DFT results

An Al-for-Pt substitution (AlPt) (6-fold site) in monoclinic Ba3Pt7Ga2 [#12] (on 1 of 21 sublattice sites) was studied in r2SCAN meta-GGA, where its DOS within ~0.4 eV of E_F equals 0.355 states/eV per atom.
Ba substituting for La in Mg9LaY2 [R-3m] (1 in 4) was studied in DFT (PBEsol), where its DOS within ~0.4 eV of E_F equals 0.895 states/eV per atom.
Neutral antisite Y on the Pt sublattice (YPt) (12-fold site) in tetragonal YPt3P [#107] (25-atom host supercell) was studied in WC, where its DOS within ~0.4 eV of E_F equals 0.431 states/eV per atom.
tetragonal Ti2TaFe [#123] was studied in DFT (PBEsol), where its DOS within ~0.4 eV of E_F equals 0.863 states/eV per atom.
rhombohedral Zr2S3 [#148] was studied in r2SCAN meta-GGA, where its DOS within ~0.4 eV of E_F equals 0.418 states/eV per atom.
Within v2-sregTM, a neutral Y interstitial (Y_i) in tetragonal La2YGaN [#123] (30-atom host supercell) is found to have a DOS within ~0.4 eV of E_F of 0.539 states/eV per atom.
Within DFT (PBEsol), the neutral Pd vacancy (VPd) (next to 2 Ga, 2 Ge and 7 Pd) in orthorhombic Pd8Ga2Ge [#71] (33-atom host supercell) is found to have a DOS within ~0.4 eV of E_F of 0.425 states/eV per atom.
A Pt-for-Pd substitution (PtPd) (5-fold site) in orthorhombic La2Pd3TiGe4 [#21] (on 1 of 9 sublattice sites) was studied in HSE06 hybrid DFT, where its DOS within ~0.4 eV of E_F equals 0.356 states/eV per atom.